Calculated properties

Compound & Space group & System & Method & Remark & Result \\
\hline
orthorhombic GaAl$_2$As$_3$ (gallium aluminum arsenide) & Imm2 & - & mBJ & doubtful & electron effective mass m* 0.39 m0 \\
Mg2CdZnS4 & P3m1 & on the lattice of Mg2CdZnSe4 & PBEsol & - & direction-averaged hole mass m$_h$ (harmonic mean) 0.527 m0; G$_{VRH}$ 21.21 GPa; E$_{VRH}$ 52.01 GPa; C11 60.61 GPa; C12 19.71 GPa \\
orthorhombic AlB$_7$N$_8$ & Imm2 & P = 4 GPa & PBE+D3(BJ) & doubtful & electron effective mass m* 0.78 m0 \\
InGaO3 & R-3 & +2.4% biaxial strain in the (0001) plane & WC & - & electron effective mass m* 0.16 m0 \\